First-principles data

When Ge-doped monoclinic HfO2 (P21/c) with 25% of cation sites substituted (zero stress, one Hf24Ge8O64 special quasirandom structure (SQS)) is calculated with r²SCAN+rVV10 (remark: the monoclinic phase is strongly distorted), the mass per unit volume is 9.238 g/cm3 and the effective infrared-active mode frequency is 305 cm^-1.
We ran r²SCAN+rVV10 on monoclinic (P21/c) Hf0.5Zr0.5O2 with Mg on 9.38% of the cation sites and compensating vacancies on 4.69% of the O sites (stress-free, one quasi-random Zr15Hf14Mg3O61 cell) and found that its mass per unit volume is 7.413 g/cm3 and its effective infrared-active mode frequency is 346 cm^-1.